Computed values

B2GP-PLYP-D3(BJ)//ωB97X-D3(BJ) gives the SiFI + H⁻ channel of DEA to gaseous SiHFI (remark: not checked against measurements) a 0 K thermochemical threshold energy of 1.43 eV.